First-principles data

We ran RPBE on r²SCAN geometries on a PKA on the Mo sublattice of MoS2 (2H polytype, bonded to 6 S, 150-atom cell at 0 K, at r2SCAN+rVV10's lattice, kicked about 3° off [-1010], 38° from pointing at a bonded neighbour, on a line that passes 1.5 Å from the S atom 1.9 Å ahead, one trajectory after a recoil of 42.8 eV) (remark: not checked against measurements; run without spin, though a magnetic state lies lower) and found that its stored energy of the relaxed damage is 8.86 eV.
When the Ti-N bond-breaking reaction in wet etching of an oxidized titanium nitride surface (modeled as the cluster Ti(OH)3-NHTi(OH)3) by aqueous HBr (3 further explicit waters, etchant at 1 mol/L, its parts already together, a path on which the metal first binds the new group) is calculated with ωB97M-V/C-PCM//B3LYP-D4 (remark: this method missed its lab check; rough, as its top isn't a saddle; the metal has fewer neighbors than in many solids, so may react far more easily than its film; the metal may hold too few waters; ωB97M-V's barriers on metals are below measured ones; forms with a further bridge, which can be much lower, were left out), the Gibbs free energy barrier at 25 °C (largest rise from the reactants or any preceding minimum) is 30.4 kJ mol⁻¹ and the lg(k/s⁻¹) per bond from Eyring theory at 25 °C and c(preassociated etchant) = 1 mol/L is 7.5.